Computed values

With HSE06+BSE, we obtain for C₂H₆Cl₂SSe (#4) a binding energy of the lowest direct exciton of 1.894 eV and an energy of the lowest bright exciton of 3.185 eV.
Calculations on LaAu2Li2 (I4/mmm) (+1.6% biaxial strain in the (001) plane) with PBEsol+D3(BJ) yield a density of states within about 0.2 eV of the Fermi level of 0.452 states/eV per atom, an energy relative to the unstrained cell of 2.802 meV/atom and a mean in-plane stress, positive in tension of 1.528 GPa.
With SevenNet-0 (machine-learned potential), we obtain for TiPdGe (#216) an elastic Debye temperature of 173.7 K.
Calculations on Ni₂FeCo (#119) with PBEsol yield a volume of 10.6 Å³/atom.